Relaxed structures from a DFT study of interstitial Cu at the 90° Shockley partial in Ge (Fd-3m)

They can include metastable forms and reference structures, such as a clean host or a free molecule. Learned potentials proposed many of the starting structures, and made any amorphous part.

The defect in the dipole's cell (CuGe576, charge +1), relaxed in r2SCAN:
577
Lattice="19.6666 -19.7399 -0.006 21.9507 19.7399 -0.0039 0 0 16.0607" pbc="T T T"
Ge 17.188 -13.561 0.028
Ge 24.112 -13.548 0.037
Ge 19.501 -12.735 0.029
Ge 26.38 -12.671 0.033
Ge 12.453 -10.28 0.026
Ge 7.798 -6.941 0.049
Ge 10.13 -6.041 0.044
Ge 37.472 0.399 0.033
Ge 36.975 2.841 0.04
Ge 32.046 3.58 -0.006
Ge 32.055 6.088 0.021
Ge 34.392 6.954 0.015
Ge 27.408 9.461 0
Ge 29.746 10.296 0.029
Ge 15.852 12.684 0.043
Ge 22.719 12.736 0.024
Ge 18.13 13.527 0.014
Ge 25.027 13.565 0.038
Ge 18.052 15.969 0.034
Ge 21.944 -16.854 0.079
Ge 17.314 -16.017 0.057
Ge 10.121 -3.518 0.067
Ge 33.308 -3.024 0.111
Ge 5.282 -2.869 0.101
Ge 39.767 -0.434 0.077
Ge 9.036 3.031 0.114
Ge 4.546 3.736 0.091
Ge 24.929 16.026 0.072
Ge 20.313 16.839 0.056
Ge 2.589 0.423 0.167
Ge 4.942 -0.409 0.251
Ge 9.485 0.653 0.542
Ge 33.839 -0.68 0.62
Ge 11.859 0.667 1.493
Ge 36.127 -0.634 1.768
Ge 30.148 -0.464 1.843
Ge 16.443 -0.418 1.772
Ge 23.39 -0.413 1.848
Ge 18.803 0.408 1.841
Ge 25.752 0.418 1.808
Ge 29.774 -10.223 1.949
Ge 27.547 -6.152 1.948
Ge 20.769 -3.712 1.915
Ge 27.63 -3.704 1.931
Ge 13.729 -3.632 1.899
Ge 16.131 -2.868 1.899
Ge 23.104 -2.866 1.913
Ge 19.092 2.86 1.902
Ge 26.057 2.869 1.918
Ge 12.303 3.048 1.867
Ge 28.453 3.65 1.931
Ge 21.424 3.702 1.917
Ge 14.615 3.753 1.885
Ge 14.674 6.193 1.929
Ge 10.118 7.103 1.944
Ge 13.593 -13.63 2.046
Ge 20.665 -13.563 2.041
Ge 15.956 -12.801 2.029
Ge 22.959 -12.728 2.038
Ge 15.944 -10.308 2.002
Ge 22.923 -10.271 1.998
Ge 18.283 -9.481 1.993
Ge 11.282 -9.424 2.035
Ge 25.216 -9.421 1.992
Ge 32.084 -7.083 1.951
Ge 18.323 -7.008 1.956
Ge 25.243 -6.973 1.96
Ge 11.303 -6.913 2.039
Ge 20.657 -6.177 1.952
Ge 13.662 -6.118 1.957
Ge 29.944 -2.927 1.968
Ge 35.667 3.587 2.034
Ge 28.528 6.132 1.973
Ge 21.538 6.163 1.953
Ge 30.886 6.928 2.04
Ge 16.977 6.987 1.953
Ge 23.866 6.994 1.965
Ge 17.003 9.431 1.994
Ge 30.911 9.436 2.037
Ge 23.905 9.459 1.999
Ge 12.428 10.241 1.951
Ge 19.294 10.27 1.998
Ge 26.233 10.281 2.011
Ge 19.263 12.724 2.034
Ge 26.214 12.753 2.041
Ge 21.555 13.553 2.039
Ge 18.491 -16.858 2.068
Ge 20.78 -16.019 2.079
Ge 34.37 -6.296 2.068
Ge 6.587 -6.144 2.062
Ge 34.329 -3.876 2.136
Ge 6.511 -3.67 2.096
Ge 36.586 -3.023 2.067
Ge 8.829 -2.768 2.113
Ge 40.753 0.421 2.126
Ge 33.066 2.768 2.12
Ge 5.688 2.896 2.11
Ge 7.909 3.827 2.11
Ge 7.848 6.259 2.05
Ge 21.454 16.007 2.068
Ge 23.74 16.849 2.088
Ge 1.484 -0.429 2.177
Ge 32.447 0.333 2.336
Ge 6.05 0.444 2.283
Ge 8.431 -0.325 2.478
Cu 35.001 1.293 2.755
Ge 12.928 -0.313 3.575
Ge 15.326 0.422 3.755
Ge 29.018 0.375 3.823
Ge 17.28 -3.705 3.913
Ge 24.2 -3.704 3.93
Ge 19.64 -2.882 3.918
Ge 26.512 -2.878 3.926
Ge 12.561 -2.764 3.898
Ge 19.921 -0.427 3.855
Ge 26.707 -0.422 3.875
Ge 22.272 0.421 3.867
Ge 15.665 2.868 3.885
Ge 22.553 2.875 3.922
Ge 17.984 3.689 3.914
Ge 24.909 3.706 3.932
Ge 11.256 3.934 3.899
Ge 11.259 6.336 3.939
Ge 13.573 7.038 3.94
Ge 17.159 -13.585 4.044
Ge 19.479 -12.756 4.039
Ge 26.371 -12.688 4.046
Ge 12.446 -10.29 4.039
Ge 19.451 -10.292 4.005
Ge 26.338 -10.255 4.003
Ge 14.786 -9.46 4.007
Ge 21.765 -9.46 3.999
Ge 28.628 -9.443 3.96
Ge 14.822 -6.972 3.967
Ge 21.795 -7 3.965
Ge 28.63 -7.024 3.953
Ge 30.944 -6.324 3.953
Ge 17.175 -6.173 3.958
Ge 24.105 -6.159 3.961
Ge 30.956 -3.921 3.957
Ge 29.538 2.804 3.986
Ge 18.089 6.147 3.956
Ge 25.019 6.172 3.969
Ge 20.399 6.985 3.965
Ge 27.369 6.98 3.986
Ge 20.435 9.444 4.001
Ge 13.575 9.458 3.963
Ge 27.408 9.462 4.016
Ge 15.873 10.242 4.012
Ge 22.745 10.276 4.011
Ge 29.747 10.293 4.047
Ge 22.717 12.737 4.045
Ge 21.939 -16.858 4.095
Ge 17.283 -16.051 4.065
Ge 24.104 -13.559 4.051
Ge 7.8 -6.944 4.064
Ge 10.132 -6.042 4.059
Ge 10.123 -3.519 4.081
Ge 33.173 -3.01 4.139
Ge 5.281 -2.871 4.116
Ge 39.521 -0.444 4.063
Ge 37.043 0.364 4.083
Ge 36.894 2.869 4.1
Ge 9.038 3.03 4.128
Ge 4.541 3.729 4.106
Ge 32.027 6.083 4.087
Ge 34.374 6.939 4.067
Ge 15.846 12.671 4.071
Ge 18.11 13.538 4.052
Ge 25.027 13.562 4.054
Ge 18.031 15.989 4.116
Ge 24.927 16.022 4.089
Ge 20.287 16.849 4.077
Ge 2.589 0.422 4.184
Ge 31.974 3.576 4.162
Ge 4.944 -0.412 4.267
Ge 32.57 -0.661 4.609
Ge 9.49 0.652 4.555
Ge 11.864 0.667 5.507
Ge 30.246 -0.681 5.62
Ge 16.445 -0.419 5.789
Ge 27.557 -3.773 5.937
Ge 20.765 -3.71 5.935
Ge 13.731 -3.633 5.914
Ge 29.859 -3.066 5.932
Ge 16.133 -2.868 5.915
Ge 23.094 -2.867 5.936
Ge 23.331 -0.411 5.903
Ge 18.806 0.405 5.86
Ge 25.656 0.437 5.891
Ge 19.093 2.857 5.918
Ge 12.303 3.049 5.882
Ge 21.424 3.701 5.935
Ge 14.616 3.753 5.9
Ge 14.673 6.193 5.944
Ge 22.945 -12.742 6.05
Ge 15.965 -10.279 6.018
Ge 22.907 -10.287 6.012
Ge 29.773 -10.225 5.965
Ge 18.296 -9.463 6.008
Ge 25.198 -9.446 6.006
Ge 32.083 -7.093 5.97
Ge 18.33 -6.997 5.971
Ge 25.215 -7.004 5.974
Ge 20.659 -6.171 5.969
Ge 27.514 -6.205 5.958
Ge 13.663 -6.12 5.971
Ge 26.024 2.881 5.956
Ge 28.411 3.679 5.989
Ge 21.538 6.162 5.969
Ge 28.513 6.152 6.009
Ge 16.977 6.985 5.97
Ge 23.866 6.993 5.982
Ge 10.119 7.101 5.959
Ge 17.002 9.427 6.013
Ge 23.907 9.457 6.014
Ge 12.43 10.234 5.972
Ge 19.293 10.268 6.014
Ge 26.234 10.281 6.028
Ge 18.462 -16.864 6.087
Ge 20.758 -16.031 6.089
Ge 13.657 -13.584 6.073
Ge 20.649 -13.575 6.053
Ge 15.986 -12.754 6.051
Ge 11.282 -9.426 6.053
Ge 11.304 -6.915 6.054
Ge 34.354 -6.254 6.064
Ge 6.59 -6.146 6.076
Ge 34.293 -3.821 6.131
Ge 6.515 -3.672 6.109
Ge 36.516 -2.908 6.107
Ge 8.832 -2.769 6.126
Ge 1.423 -0.429 6.146
Ge 40.649 0.406 6.1
Ge 33.349 2.79 6.139
Ge 5.69 2.896 6.122
Ge 35.671 3.683 6.1
Ge 7.91 3.827 6.123
Ge 7.849 6.257 6.065
Ge 30.872 6.945 6.084
Ge 30.907 9.447 6.065
Ge 19.26 12.722 6.053
Ge 26.217 12.753 6.056
Ge 21.547 13.566 6.052
Ge 21.446 16.026 6.091
Ge 23.735 16.854 6.097
Ge 36.084 -0.464 6.214
Ge 6.061 0.446 6.291
Ge 8.437 -0.326 6.49
Ge 33.719 0.347 6.486
Ge 12.93 -0.313 7.591
Ge 29.241 0.319 7.686
Ge 26.848 -0.421 7.824
Ge 15.327 0.423 7.772
Ge 17.279 -3.704 7.932
Ge 24.209 -3.695 7.947
Ge 19.637 -2.881 7.94
Ge 26.523 -2.87 7.934
Ge 12.563 -2.764 7.913
Ge 19.902 -0.426 7.889
Ge 22.242 0.425 7.913
Ge 29.622 2.774 7.948
Ge 15.663 2.87 7.902
Ge 22.542 2.878 7.95
Ge 17.983 3.686 7.93
Ge 11.256 3.934 7.914
Ge 19.46 -10.279 8.021
Ge 26.336 -10.258 8.017
Ge 14.792 -9.453 8.023
Ge 21.771 -9.452 8.016
Ge 28.627 -9.447 7.976
Ge 14.824 -6.968 7.985
Ge 21.801 -6.992 7.982
Ge 28.628 -7.029 7.968
Ge 30.944 -6.325 7.97
Ge 17.177 -6.17 7.975
Ge 24.111 -6.154 7.977
Ge 30.943 -3.924 7.952
Ge 24.895 3.715 7.967
Ge 18.089 6.142 7.971
Ge 25.013 6.179 7.994
Ge 11.259 6.336 7.955
Ge 13.574 7.036 7.958
Ge 20.398 6.983 7.98
Ge 27.361 6.992 8.015
Ge 20.436 9.442 8.014
Ge 13.577 9.454 7.982
Ge 27.406 9.47 8.039
Ge 15.869 10.26 8.02
Ge 22.744 10.278 8.023
Ge 21.933 -16.86 8.101
Ge 17.283 -16.023 8.089
Ge 17.181 -13.562 8.062
Ge 24.101 -13.562 8.064
Ge 19.493 -12.741 8.057
Ge 26.368 -12.691 8.06
Ge 12.451 -10.28 8.06
Ge 7.8 -6.938 8.083
Ge 10.133 -6.042 8.075
Ge 10.125 -3.519 8.095
Ge 5.284 -2.868 8.124
Ge 36.924 2.878 8.101
Ge 9.039 3.031 8.143
Ge 32.067 3.531 8.119
Ge 4.536 3.726 8.115
Ge 32.064 6.055 8.085
Ge 34.397 6.956 8.074
Ge 29.745 10.301 8.07
Ge 15.837 12.695 8.069
Ge 22.718 12.74 8.052
Ge 18.107 13.556 8.059
Ge 25.027 13.567 8.064
Ge 18.011 16.009 8.105
Ge 24.93 16.028 8.098
Ge 20.278 16.857 8.103
Ge 33.164 -3.016 8.154
Ge 39.609 -0.424 8.152
Ge 2.57 0.418 8.159
Ge 37.25 0.415 8.169
Ge 4.933 -0.41 8.255
Ge 32.705 -0.639 8.605
Ge 9.493 0.653 8.568
Ge 11.863 0.668 9.522
Ge 30.343 -0.652 9.6
Ge 16.438 -0.418 9.812
Ge 27.59 -3.746 9.945
Ge 13.729 -3.631 9.932
Ge 29.903 -3.036 9.939
Ge 16.131 -2.868 9.933
Ge 23.398 -0.409 9.898
Ge 18.795 0.408 9.889
Ge 25.76 0.421 9.86
Ge 19.086 2.859 9.939
Ge 12.303 3.05 9.898
Ge 14.614 3.756 9.919
Ge 15.972 -10.272 10.034
Ge 22.919 -10.275 10.028
Ge 29.775 -10.223 9.981
Ge 18.302 -9.455 10.025
Ge 25.21 -9.433 10.021
Ge 32.089 -7.087 9.986
Ge 18.336 -6.991 9.988
Ge 25.231 -6.989 9.989
Ge 20.667 -6.166 9.985
Ge 27.531 -6.184 9.972
Ge 13.663 -6.117 9.988
Ge 20.775 -3.704 9.952
Ge 23.107 -2.861 9.952
Ge 26.065 2.872 9.955
Ge 28.467 3.646 9.964
Ge 21.416 3.703 9.957
Ge 28.535 6.13 10.006
Ge 14.672 6.197 9.964
Ge 21.534 6.163 9.986
Ge 16.976 6.988 9.98
Ge 23.859 6.999 10
Ge 10.118 7.103 9.975
Ge 17.002 9.431 10.017
Ge 23.904 9.463 10.029
Ge 12.432 10.239 9.989
Ge 19.294 10.271 10.023
Ge 26.229 10.29 10.044
Ge 18.49 -16.848 10.098
Ge 20.778 -16.016 10.103
Ge 13.67 -13.583 10.081
Ge 20.667 -13.56 10.068
Ge 15.996 -12.744 10.065
Ge 22.959 -12.73 10.066
Ge 11.286 -9.42 10.069
Ge 11.304 -6.911 10.072
Ge 34.364 -6.25 10.078
Ge 6.587 -6.137 10.09
Ge 34.308 -3.816 10.141
Ge 6.513 -3.665 10.122
Ge 36.536 -2.897 10.114
Ge 8.832 -2.768 10.139
Ge 40.785 0.432 10.121
Ge 33.387 2.769 10.149
Ge 5.686 2.896 10.134
Ge 35.701 3.684 10.102
Ge 7.907 3.827 10.137
Ge 7.847 6.258 10.08
Ge 30.897 6.924 10.082
Ge 30.916 9.435 10.074
Ge 19.265 12.725 10.054
Ge 26.214 12.76 10.07
Ge 21.556 13.56 10.063
Ge 21.459 16.016 10.093
Ge 23.745 16.854 10.109
Ge 1.501 -0.421 10.171
Ge 36.176 -0.443 10.217
Ge 6.05 0.444 10.292
Ge 8.43 -0.324 10.496
Ge 33.802 0.329 10.534
Ge 12.922 -0.313 11.609
Ge 29.313 0.331 11.697
Ge 26.907 -0.415 11.837
Ge 15.317 0.422 11.79
Ge 17.283 -3.701 11.947
Ge 26.552 -2.858 11.948
Ge 12.559 -2.764 11.93
Ge 19.932 -0.425 11.897
Ge 22.29 0.421 11.913
Ge 15.66 2.868 11.918
Ge 17.978 3.692 11.947
Ge 11.253 3.936 11.93
Ge 19.47 -10.27 12.037
Ge 26.343 -10.249 12.034
Ge 14.796 -9.447 12.037
Ge 21.781 -9.443 12.031
Ge 28.633 -9.436 11.992
Ge 14.827 -6.964 12
Ge 21.813 -6.983 11.997
Ge 28.64 -7.017 11.983
Ge 30.955 -6.309 11.986
Ge 17.181 -6.166 11.99
Ge 24.125 -6.144 11.993
Ge 30.968 -3.906 11.969
Ge 24.23 -3.685 11.961
Ge 19.645 -2.878 11.955
Ge 29.651 2.784 11.96
Ge 22.557 2.877 11.956
Ge 24.914 3.706 11.963
Ge 18.085 6.15 11.986
Ge 25.019 6.173 11.999
Ge 11.258 6.338 11.972
Ge 13.571 7.046 11.977
Ge 20.396 6.985 11.995
Ge 27.369 6.981 12.01
Ge 20.437 9.442 12.025
Ge 13.575 9.468 12.004
Ge 27.408 9.464 12.044
Ge 15.875 10.251 12.029
Ge 22.744 10.278 12.039
Ge 21.945 -16.853 12.118
Ge 17.31 -16.008 12.102
Ge 24.108 -13.554 12.081
Ge 17.198 -13.55 12.074
Ge 19.507 -12.73 12.071
Ge 26.374 -12.683 12.077
Ge 12.457 -10.279 12.073
Ge 7.797 -6.937 12.092
Ge 10.13 -6.039 12.09
Ge 10.12 -3.517 12.112
Ge 5.286 -2.867 12.141
Ge 39.715 -0.42 12.129
Ge 37.402 0.438 12.105
Ge 36.961 2.885 12.099
Ge 32.099 3.526 12.121
Ge 4.545 3.733 12.133
Ge 32.079 6.053 12.098
Ge 34.411 6.957 12.083
Ge 29.745 10.302 12.072
Ge 15.856 12.68 12.071
Ge 22.721 12.737 12.067
Ge 18.123 13.547 12.065
Ge 25.029 13.567 12.081
Ge 18.042 15.997 12.098
Ge 24.934 16.026 12.112
Ge 20.305 16.852 12.102
Ge 33.201 -3.03 12.18
Ge 2.617 0.428 12.186
Ge 9.034 3.033 12.158
Ge 4.96 -0.407 12.281
Ge 9.477 0.653 12.584
Ge 32.797 -0.654 12.67
Ge 11.852 0.667 13.538
Ge 30.422 -0.623 13.631
Ge 16.442 -0.418 13.819
Ge 13.729 -3.631 13.946
Ge 29.927 -2.994 13.95
Ge 16.131 -2.867 13.946
Ge 23.425 -0.408 13.914
Ge 18.802 0.408 13.889
Ge 25.801 0.42 13.877
Ge 19.092 2.86 13.949
Ge 12.298 3.048 13.913
Ge 14.611 3.753 13.932
Ge 15.978 -10.265 14.048
Ge 22.925 -10.27 14.045
Ge 29.779 -10.212 13.999
Ge 18.307 -9.45 14.039
Ge 25.217 -9.424 14.038
Ge 32.093 -7.05 14.016
Ge 18.34 -6.986 14.003
Ge 25.243 -6.979 14.006
Ge 20.672 -6.161 14
Ge 27.546 -6.17 13.989
Ge 13.663 -6.117 14.003
Ge 20.784 -3.7 13.965
Ge 27.614 -3.73 13.964
Ge 23.121 -2.857 13.965
Ge 26.067 2.874 13.963
Ge 21.424 3.704 13.964
Ge 28.459 3.655 13.961
Ge 28.53 6.136 14.012
Ge 14.672 6.193 13.975
Ge 21.537 6.165 13.999
Ge 16.974 6.99 13.998
Ge 23.866 6.994 14.01
Ge 10.121 7.111 13.993
Ge 17.002 9.434 14.036
Ge 23.906 9.458 14.042
Ge 12.43 10.265 14.014
Ge 19.297 10.263 14.036
Ge 18.5 -16.851 14.111
Ge 20.786 -16.013 14.121
Ge 13.689 -13.577 14.09
Ge 20.669 -13.557 14.086
Ge 16.009 -12.735 14.077
Ge 22.962 -12.725 14.084
Ge 11.285 -9.421 14.08
Ge 11.303 -6.911 14.086
Ge 34.391 -6.277 14.083
Ge 6.587 -6.143 14.107
Ge 34.365 -3.857 14.14
Ge 6.51 -3.668 14.141
Ge 36.578 -2.904 14.098
Ge 36.375 -0.428 14.106
Ge 40.822 0.432 14.129
Ge 35.737 3.691 14.107
Ge 7.851 6.264 14.098
Ge 30.884 6.944 14.072
Ge 30.911 9.448 14.078
Ge 26.233 10.282 14.056
Ge 19.272 12.713 14.063
Ge 26.214 12.754 14.086
Ge 21.56 13.557 14.078
Ge 21.467 16.012 14.104
Ge 23.751 16.853 14.125
Ge 8.828 -2.767 14.158
Ge 1.527 -0.419 14.185
Ge 33.435 2.777 14.154
Ge 5.689 2.9 14.154
Ge 7.91 3.831 14.155
Ge 6.049 0.447 14.326
Ge 8.428 -0.325 14.523
Ge 34.075 0.371 14.457
Ge 12.924 -0.313 15.621
Ge 29.379 0.349 15.738
Ge 15.322 0.423 15.801
Ge 12.559 -2.763 15.944
Ge 19.922 -0.425 15.902
Ge 26.946 -0.42 15.863
Ge 22.274 0.423 15.91
Ge 15.663 2.869 15.93
Ge 11.254 3.934 15.946
Ge 26.357 -10.231 16.05
Ge 21.778 -9.445 16.047
Ge 28.65 -9.404 16.009
Ge 14.824 -6.967 16.016
Ge 21.812 -6.985 16.012
Ge 28.67 -6.972 16.004
Ge 17.178 -6.17 16.004
Ge 30.982 -6.204 16.015
Ge 24.125 -6.143 16.008
Ge 31.003 -3.761 16.012
Ge 17.281 -3.703 15.96
Ge 24.235 -3.685 15.977
Ge 19.641 -2.879 15.964
Ge 26.563 -2.859 15.969
Ge 29.627 2.81 15.964
Ge 22.556 2.877 15.967
Ge 17.982 3.69 15.958
Ge 24.914 3.706 15.974
Ge 18.088 6.148 16
Ge 25.02 6.172 16.014
Ge 11.259 6.336 15.986
Ge 13.574 7.038 15.987
Ge 20.398 6.986 16.01
Ge 27.371 6.978 16.026
Ge 20.435 9.445 16.045
Ge 13.579 9.458 16.01
Ge 19.465 -10.275 16.052
Ge 14.792 -9.453 16.051
Ge 15.875 10.253 16.052
Ge 22.745 10.275 16.054
